r2SCAN run on La2NiZn3Ge4 (space group P-4m2) finished: unscreened plasma energy of the conduction electrons = 4.33 eV, smallest eigenvalue of the unscreened plasma frequency tensor = 2.38 eV, lowest plasmon energy = 14.46 eV, −ε′/ε″ (633 nm) = 0.20, solar absorptivity of the opaque material = 40 %, fraction of daylight transmitted by a 10-nm-thick film = 23 %